Calculated properties

WO(P₂O₇) (space group C2/m, no. 12), mobile holes (h⁺)
functional: HSE06 + SOC
remark: The holes are so heavy that they may hop rather than move in bands, which the calculation assumes
maximum PF/τ at 300 K: 7.1 ×10¹⁰ W/(m K² s)
maximum PF/τ at 600 K: 7.5 ×10¹⁰ W/(m K² s)
maximum PF/τ at 900 K: 6.9 ×10¹⁰ W/(m K² s)

D022 vanadium trialuminide (space group I4/mmm, no. 139)
functional: DFT-r2SCAN
elastic compliance sum S11 + S12 at 0 K: 3.11 1/TPa
elastic compliance S13 at 0 K: -0.57 1/TPa
elastic compliance S33 at 0 K: 3.78 1/TPa

K₃CuS₂ (space group R3̄c, no. 167), evaluated at temperature T = 300 K
functional: r²SCAN+rVV10
50% quantile of the κ_L-weighted phonon frequency distribution for a 100 nm grain size: 44 cm⁻¹
90% quantile of the κ_L-weighted phonon frequency distribution for a 100 nm grain size: 105 cm⁻¹

BiGa₂AlSe₆ (space group C2/c, no. 15), evaluated at temperature T = 300 K
functional: r²SCAN+rVV10
median group speed of heat-carrying modes in the direction of poorest heat conduction: 1.2 km/s
median phonon lifetime (heat-carrying modes, minimum-κ direction): 38 ps